DFT results

## Y4PtIn12 (space group Im-3m)
r2SCAN results
d_NN(Pt–In): 2.67 Å
first-neighbor distance r(In–In): 3.08 Å
d_NN(Y–In): 3.31 Å